Q: What does r²SCAN give for Y2Pt4PbGe [P-3m1] (1 + 1 superlattice)?
A: The density of states N(E) averaged over approximately E$_{F}$ ± 0.4 eV is 0.424 states/eV per atom.

Task: estimate the HSE result for B2 RhGa.
Answer: density of states N(E) averaged over approximately E$_{F}$ ± 0.4 eV 0.287 states/eV per atom

Task: estimate the vdW-DF3-opt1 result for Hf$_{4}$ZnSn [P4/nmm, #129] (2/2 SL).
Answer: density of states N(E) averaged over approximately E$_{F}$ ± 0.4 eV 0.690 states/eV per atom

Q: What does r²SCAN give for V2CSn MAX phase [P63/mmc]?
A: The density of states N(E) averaged over approximately E$_{F}$ ± 0.4 eV is 0.731 states/eV per atom.

Q: What does r²SCAN give for YbPtSb [F$\bar{4}$3m, #216] (remark: doubtful)?
A: The density of states N(E) averaged over approximately E$_{F}$ ± 0.4 eV is 5.446 states/eV per atom, the Hill shear modulus is 37.99 GPa, the Young's modulus (Voigt–Reuss–Hill average) is 100.6 GPa, the elastic constant C$_{44}$ is 35.59 GPa, the polycrystalline Poisson's ratio ν (Hill average) is 0.324 and the isotropic aggregate V$_{P}$ is 3.566 km/s.

Q: What does PBEsol+SOC give for UCo2Ni2Sn [P-4m2] (2 + 2 superlattice)?
A: The density of states N(E) averaged over approximately E$_{F}$ ± 0.4 eV is 1.415 states/eV per atom, the maximum spin magnetic moment on a single atom is 0.388 Bohr magnetons and the highest atom-resolved orbital moment m$_{L}$ in absolute value is 0.339 Bohr magnetons.

Q: What does GGA-PBEsol give for BaSrMg4Cu2In2 [P4mm] (2 + 2 superlattice)?
A: The density of states N(E) averaged over approximately E$_{F}$ ± 0.4 eV is 0.660 states/eV per atom.

Q: What does PBEsol+SOC give for U$_{2}$AsPS$_{2}$ [P4/nmm, #129] (2/2 SL) (remark: doubtful)?
A: The density of states N(E) averaged over approximately E$_{F}$ ± 0.4 eV is 1.385 states/eV per atom, the maximum spin magnetic moment on a single atom is 1.433 Bohr magnetons and the highest atom-resolved orbital moment m$_{L}$ in absolute value is 1.763 Bohr magnetons.

Task: estimate the v2-sregTM result for W$_{2}$RuAg [P4/mmm, #123].
Answer: density of states N(E) averaged over approximately E$_{F}$ ± 0.4 eV 0.642 states/eV per atom

Q: What does GGA-PBEsol give for AuAlSn [P4$_{2}$/mmc, #131] (1/1 SL)?
A: The density of states N(E) averaged over approximately E$_{F}$ ± 0.4 eV is 0.287 states/eV per atom, the Hill shear modulus is 15.96 GPa, the Young's modulus (Voigt–Reuss–Hill average) is 45.09 GPa, the polycrystalline Poisson's ratio ν (Hill average) is 0.413, the isotropic aggregate V$_{P}$ is 3.487 km/s and the v$_{t}$ (polycrystal) is 1.344 km/s.

Q: What does r²SCAN give for Mg$_{2}$PtCu$_{3}$ [R$\bar{3}$m, #166]?
A: The density of states N(E) averaged over approximately E$_{F}$ ± 0.4 eV is 0.281 states/eV per atom.

Q: What does DFT-LDA give for MoPd$_{3}$ [I4/mmm, #139]?
A: The density of states N(E) averaged over approximately E$_{F}$ ± 0.4 eV is 0.773 states/eV per atom.

Task: estimate the vdW-DF2 result for Cu$_{2}$AgIn [Pmmn, #59].
Answer: density of states N(E) averaged over approximately E$_{F}$ ± 0.4 eV 0.279 states/eV per atom

Task: estimate the GGA-PBEsol result for SrCaMg4In2O2 [P4/mmm] (1 + 1 superlattice).
Answer: density of states N(E) averaged over approximately E$_{F}$ ± 0.4 eV 0.345 states/eV per atom

Q: What does DFT-LDA give for CrB4 [Pnnm]?
A: The density of states N(E) averaged over approximately E$_{F}$ ± 0.4 eV is 0.126 states/eV per atom.

Task: estimate the HSE result for FeRuP$_{2}$ [Imm2, #44] (remark: doubtful: it relaxed to a cell whose proportions differ from the given one's by over 8%).
Answer: density of states N(E) averaged over approximately E$_{F}$ ± 0.4 eV 0.289 states/eV per atom

Task: estimate the r2SCAN-L result for Li2YAg [F-43m].
Answer: density of states N(E) averaged over approximately E$_{F}$ ± 0.4 eV 0.928 states/eV per atom

Task: estimate the v2-sregTM result for Co$_{4}$Si [I4/m, #87].
Answer: density of states N(E) averaged over approximately E$_{F}$ ± 0.4 eV 1.132 states/eV per atom, spin polarisation near the Fermi level -42.59 % and maximum spin magnetic moment on a single atom 1.180 Bohr magnetons

Task: estimate the DFT-LDA result for FeB-type TiSi [Pnma].
Answer: density of states N(E) averaged over approximately E$_{F}$ ± 0.4 eV 0.422 states/eV per atom

Task: estimate the r²SCAN result for LuScSe4 [P4mm] (1 + 1 superlattice).
Answer: density of states N(E) averaged over approximately E$_{F}$ ± 0.4 eV 0.151 states/eV per atom

Task: estimate the SCAN result for La$_{2}$Rh$_{4}$Si$_{4}$ON [P4/mmm, #123] (1/1 SL).
Answer: density of states N(E) averaged over approximately E$_{F}$ ± 0.4 eV 0.358 states/eV per atom

Task: estimate the HSE result for Pt$_{2}$NiGa [I4/mmm, #139].
Answer: density of states N(E) averaged over approximately E$_{F}$ ± 0.4 eV 0.332 states/eV per atom, spin polarisation near the Fermi level -50.56 % and maximum spin magnetic moment on a single atom 1.218 Bohr magnetons

Q: What does OFR2 give for BaCoRhAsP [C222] (1 + 1 superlattice)?
A: The density of states N(E) averaged over approximately E$_{F}$ ± 0.4 eV is 0.780 states/eV per atom.

Task: estimate the r2SCAN+D3(BJ) result for Ti2Mo2S5Se3 [Cm].
Answer: density of states N(E) averaged over approximately E$_{F}$ ± 0.4 eV 0.524 states/eV per atom